Q: What does r2SCAN+rVV10 with dielectric-dependent hybrid r2SCAN band edges give for F-43m GaAs(111)B on F-43m AlP(111)A, fit 3 (remark: not checked against measurements)?
A: The CBO (GaAs − AlP) is 0.04 eV.

Task: estimate the r2SCAN+rVV10 with HSE06 band edges result for a P6_3/mmc MoTe2(0001)/Pnma SnS(100) stack (remark: this method missed its lab check).
Answer: CBO (MoTe2 − SnS) -0.33 eV

Task: estimate the r2SCAN+rVV10 with HSE06 band edges result for an I-4 Cu2ZnGeTe4(001)/P4/nmm BiOF(001) stack (remark: this method missed its lab check).
Answer: CBO (Cu2ZnGeTe4 − BiOF) -0.75 eV

Q: What does r2SCAN+rVV10 with HSE06 band edges give for a Pna2_1 BiInO3(100)/I4mm BaSrTi2O6(100) [perovskite (110)] stack?
A: The CBO (BiInO3 − BaSrTi2O6) is 0.57 eV.

Q: What does r2SCAN+rVV10 with HSE06 band edges give for R3m BaTiO3(11-20) on Cc BiScO3(010) (remark: this method missed its lab check)?
A: The CBO (BaTiO3 − BiScO3) is -0.30 eV.

Task: estimate the r2SCAN+rVV10 with HSE06 band edges result for P63/mmc LaSeF(0001) on R-3m Bi2GeTe4(0001) (remark: this method missed its lab check).
Answer: CBO (LaSeF − Bi2GeTe4) 0.86 eV

Task: estimate the r2SCAN+rVV10 with HSE06 band edges result for R3m GeTe(11-20) on F-43m InP(100) (remark: this method missed its lab check).
Answer: CBO (GeTe − InP) 0.10 eV

Q: What does r2SCAN+rVV10 with HSE06 band edges give for a C2/c Bi2Se3O10(100)/Pnma Sb2S3(101) stack (remark: this method missed its lab check)?
A: The CBO (Bi2Se3O10 − Sb2S3) is 0.57 eV.

Q: What does r2SCAN+rVV10 with HSE06 band edges give for a R-3c TeO3(10-11)/Fm-3m PbS(100) stack (remark: this method missed its lab check)?
A: The CBO (TeO3 − PbS) is -0.33 eV.

Q: What does r2SCAN+rVV10 give for an I-42d MgSiAs2(001)/Fd-3m Ge(100) stack, coincidence cell 2 (remark: this method missed its lab check)?
A: The CBO (MgSiAs2 − Ge) is 0.12 eV.

Task: estimate the r2SCAN+rVV10 with HSE06 band edges result for Fm-3m PbSe(110) on R-3m RbErS2(10-14) (remark: 4f levels left out; this method missed its lab check).
Answer: CBO (PbSe − RbErS2) -1.67 eV

Task: estimate the r2SCAN+rVV10 with HSE06 band edges result for a R-3m MgCN2(01-12)/Fm-3m PbSe(100) stack (remark: this method missed its lab check).
Answer: CBO (MgCN2 − PbSe) 3.00 eV

Q: What does HSE06 give for Fd-3m Ge(110) on F-43m GaP(110) (remark: this method missed its lab check)?
A: The CBO (Ge − GaP) is -0.42 eV.
Experimentally, the interface of Ge with GaP has a conduction band offset of 0.77 eV (GaP's edge is the higher, (110) face, amorphous Ge on GaP(110), photoemission).

Q: What does r2SCAN+rVV10 with HSE06 band edges give for a R-3m Bi2Te2Se(0001)/Pnma SrTa2O6(101) stack (remark: this method missed its lab check)?
A: The CBO (Bi2Te2Se − SrTa2O6) is -3.07 eV.

Q: What does r2SCAN+rVV10 with HSE06 band edges give for P-4m2 AlInAs2(001) [zincblende (100)] on P4/nmm BiOF(001) (remark: this method missed its lab check)?
A: The CBO (AlInAs2 − BiOF) is 0.59 eV.

Task: estimate the r2SCAN+rVV10 with HSE06 band edges result for a P6_3mc AlN(10-10)/R-3m TlBiS2(10-11) stack (remark: this method missed its lab check).
Answer: CBO (AlN − TlBiS2) 3.44 eV

Q: What does r2SCAN+rVV10 with HSE06 band edges give for a P4_2/mnm GeO2(100)/Fm-3m PbS(100) stack (remark: this method missed its lab check)?
A: The CBO (GeO2 − PbS) is -0.25 eV.

Q: What does r2SCAN+rVV10 with HSE06 band edges give for a R-3 MgPSe3(0001)/I4/mmm Bi2O2Se(112) stack?
A: The CBO (MgPSe3 − Bi2O2Se) is 0.67 eV.

Task: estimate the r2SCAN+rVV10 with HSE06 band edges result for a Fm-3m PbS(111)/C222_1 Y3TaO7(110) stack (remark: this method missed its lab check).
Answer: CBO (PbS − Y3TaO7) -2.51 eV

Task: estimate the r2SCAN+rVV10 with HSE06 band edges result for a F-43m GaSb(110)/Pbca PdSe2(001) stack.
Answer: CBO (GaSb − PdSe2) 0.26 eV

Task: estimate the r2SCAN+rVV10 with HSE06 band edges result for an Imm2 SrSi6N8(100)/Fm-3m PbS(100) stack (remark: this method missed its lab check).
Answer: CBO (SrSi6N8 − PbS) 2.11 eV

Task: estimate the r2SCAN+rVV10 with HSE06 band edges result for a Pbca ZnSb(001)/Pmn2_1 Cu3PSe4(010) stack (remark: this method missed its lab check).
Answer: CBO (ZnSb − Cu3PSe4) 0.29 eV

Q: What does r2SCAN+rVV10 with HSE06 band edges give for a Fd-3m Si(111)/Pbam Pb3O4(110) stack (remark: this method missed its lab check)?
A: The CBO (Si − Pb3O4) is -0.39 eV.

Q: What does r2SCAN+rVV10 with HSE06 band edges give for Pnma SrSnO3(010) on P4/nmm PbClF(001) (remark: this method missed its lab check)?
A: The CBO (SrSnO3 − PbClF) is -1.70 eV.